Simulation summary

Compound; Symmetry; System; Theory; Remark; Work function [eV]
orthorhombic Sr-Pt-Zn compound SrPtZn; Pnma, orthorhombic; (010) surface, 8.9 Å thin film; r2SCAN+SOC; -; 3.10
tetragonal Sc-Zr-Rh compound Sc₅ZrRh₄; P4/mmm, tetragonal; (110) surface, 6.8 Å thin film; HSE06; -; 3.83
Co5Ga4Al; P4/mmm; (110) surface, 6.0 Å film; HSEsol; -; 4.82
cubic Mg-Pd-Au-Zn compound MgPdAuZn; F4̄3m, cubic; (110) surface, 13.3 Å thin film; HSE06; -; 4.30
monoclinic zirconium platinum germanide Zr₂PtGe; P2₁/m, monoclinic; (010) surface, 3.9 Å thin film; HISS+SOC; -; 3.85
orthorhombic scandium cobalt silicide Sc₂Co₂Si; Immm, orthorhombic; (100) surface, 3.8 Å thin film; LDA; -; 3.80
rhombohedral platinum nickel germanide Pt₂NiGe₄; R3̄m, rhombohedral; (112̄0) surface, 9.8 Å thin film; SOGGA; doubtful: the cells may differ in a second way, such as a distortion that only some of them made, so their differences needn't come from the stated change; 4.76
ordered Zr₀.₇₅Ti₀.₂₅S₂; -; point defect As(S) (next to 1 Ti and 2 Zr) in a sheet, site fraction 1/24; BEEF-vdW; -; 6.52
rhombohedral Pd-Cu-Sn compound Pd₂CuSn₄; R3̄m, rhombohedral; (101̄1) surface, 7.4 Å thin film; HSE06; -; 4.31
monoclinic La-Pd-Al compound La₂PdAl₂; C2/m, monoclinic; (001) surface, 9.2 Å thin film; HSE06; doubtful: the cells may differ in a second way, such as a distortion that only some of them made, so their differences needn't come from the stated change; 2.90
hexagonal Sc₄C₂SbTe; P6̄m2, hexagonal; (112̄0) surface, 3.4 Å thin film; TM; -; 3.16
monoclinic Au-Ag-In compound Au₆AgIn₃; P2₁/m, monoclinic; (100) surface, 8.2 Å thin film; MS0; -; 4.35
TaNiAl2; P4/mmm; (110) surface, 10.0 Å film; PBEsol; -; 4.41
Fe2P; Pnma; (100) surface, 11.0 Å film; r2SCAN; doubtful; 3.80
Sc3Ru2Co; P4/mmm; (101) surface, 11.9 Å film; PBEsol; -; 3.55
TaMnPt2; I4/mmm; (100) surface, 3.9 Å film; BEEF-vdW; -; 4.87
tetragonal W-Co-Pt compound WCo₂Pt; I4̄m2, tetragonal; (100) surface, 7.3 Å thin film; r2SCAN+rVV10; -; 4.98
scandium bismuth selenide Sc₅Bi₄Se; -; (001)-oriented film, approximately 15 Å thick, indexed in the ordered unit cell, with As on the outermost Bi sites; PBEsol; -; 3.68
tetragonal lanthanum uranium arsenide LaUAs₂; P4/mmm, tetragonal; (110) surface, 11.8 Å thin film; MGGAC; -; 3.60
rhombohedral Eu₂PI; R3̄m, rhombohedral; (112̄0) surface, 8.5 Å thin film; PBEsol; doubtful; 2.68
orthorhombic Nb-Ni compound NbNi₂; Cmcm, orthorhombic; (001) surface, 11.0 Å thin film; HSEsol; -; 4.69
orthorhombic La₃PSe₂; Immm, orthorhombic; (001) surface, 6.4 Å thin film; HSE06; doubtful; 2.47
tetragonal Ta-Mn-Fe compound Ta₅Mn₄Fe; P4/mmm, tetragonal; (110) surface, 4.3 Å thin film; HISS; doubtful; 4.61
RhZn2Ga; P21/m; (010) surface, 4.1 Å film; r2SCAN; -; 4.32